Simulation summary

MoSSe3W (space group Pmc21), 2D sheet, 3 layers
functional: LDA
remark: doubtful
conduction band minimum below the vacuum level: 4.74 eV

In2B2As3Sb (space group Cm), (010) surface, 7.4 Å film
functional: HSE06
conduction band minimum below the vacuum level: 4.12 eV

Al5PAsSb3 (space group R3m), (11-20) surface, 4.2 Å film
functional: PBEsol
conduction band minimum below the vacuum level: 3.79 eV

Cs2PdSb2 (space group Cmcm), (010) surface plane, 22.6 Å film
functional: r²SCAN
conduction band minimum below the vacuum level: 1.39 eV

Al2S3, sheet
functional: EV93
conduction band minimum below the vacuum level: 3.14 eV

O4SnZn2 (space group Cmmm), (110) surface plane, 9.6 Å film
functional: HSE06
conduction band minimum below the vacuum level: 4.19 eV
measured: O4SnZn2 (Fd-3m): electron affinity = 4.1 eV

ZrGeSSe3 (space group Cmc21), sheet, 1 layer
functional: SG4
conduction band minimum below the vacuum level: 4.01 eV

BiFS (space group P63mc), (11-20) surface plane, 4.0 Å film
functional: r²SCAN+rVV10
conduction band minimum below the vacuum level: 3.19 eV

ReCr2O6 (space group P42/mnm), (101) surface, 8.0 Å film
functional: HISS
conduction band minimum below the vacuum level: 3.64 eV

AsIrTe (space group P213), (001) surface plane, 12.3 Å film
functional: BLYP
conduction band minimum below the vacuum level: 4.15 eV

Cs2F5OV (space group I4mm), (100) surface plane, 9.3 Å film
functional: AM05
conduction band minimum below the vacuum level: 4.60 eV

AuNSr2 (space group P21/m), (010) surface plane, 7.8 Å film
functional: HISS
conduction band minimum below the vacuum level: 2.66 eV